Calculations on PdTi7Si16O48 (P2) with r²SCANh yield a net magnetic moment of 0.00 μB per atom.

Calculations on Ag2TeO4 (Fd-3m) with DFT-r2SCAN yield a net magnetic moment of 0.00 μB per atom.

With r²SCAN+rVV10, we obtain for Sr6TiSi5O18 (C2) a net magnetic moment of 0.00 μB per atom.

Calculations on AcNi5 (P6/mmm) with DFT-r2SCAN yield a net magnetic moment of 0.30 μB per atom.

With r²SCAN+rVV10, we obtain for BaB2S (P4/nmm) a net magnetic moment of 0.00 μB per atom.

With DFT-r2SCAN, we obtain for GdHf16V(CN2)9N18 (P3m1) (remark: the magnetic order is undecided) a net magnetic moment of 0.11 μB per atom.

Calculations on Rb2B10O14(OH)4·H2O (P-1) with DFT-r2SCAN yield a net magnetic moment of 0.00 μB per atom.

Calculations on LiZrPd (P4/nmm) with DFT-r2SCAN yield a net magnetic moment of 0.00 μB per atom.

Calculations on La2BiInN2 (P6_3mc) with DFT-HSE06 yield a net magnetic moment of 0.00 μB per atom.

With DFT-r2SCAN, we obtain for MoFeP (P-62m) a net magnetic moment of 0.00 μB per atom.

With r²SCAN+rVV10, we obtain for Sc3Sb2Se (Immm) a net magnetic moment of 0.00 μB per atom.

Calculations on ScMnCo (P4_122) with DFT-r2SCAN yield a net magnetic moment of 1.22 μB per atom.

Calculations on VAgAl (P4/nmm) with DFT-r2SCAN yield a net magnetic moment of 0.00 μB per atom.

Calculations on MgZnBe2Te4 (C2221) with r²SCAN+rVV10 yield a net magnetic moment of 0.00 μB per atom.

Calculations on ordered InSb0.25As0.5P0.25 (P-42m) with DFT-r2SCAN yield a net magnetic moment of 0.00 μB per atom.

Calculations on ThPt3 (R-3m) with DFT-r2SCAN yield a net magnetic moment of 0.00 μB per atom.

Calculations on Ta7Nb12N20 (R-3m) with DFT-r2SCAN yield a net magnetic moment of 0.00 μB per atom.

With DFT-r2SCAN, we obtain for Y23Ir20 (P-3m1) a net magnetic moment of 0.00 μB per atom.

Calculations on NaWO3F (Cmc2_1) with DFT-r2SCAN yield a net magnetic moment of 0.00 μB per atom.

With DFT-r2SCAN, we obtain for ordered CsIn0.5Ga0.5Se2 (C2) a net magnetic moment of 0.00 μB per atom.

Calculations on AlP (Pm-3n) with DFT-r2SCAN yield a net magnetic moment of 0.00 μB per atom.

Calculations on Zr15WN16 (Cmmm) with DFT-r2SCAN yield a net magnetic moment of 0.00 μB per atom.

With HSEsol, we obtain for Rb2ZnGeSe4 (I-42m) a net magnetic moment of 0.00 μB per atom.

Calculations on FeReO5 (P4/n) with r²SCAN+U yield a net magnetic moment of 0.00 μB per atom.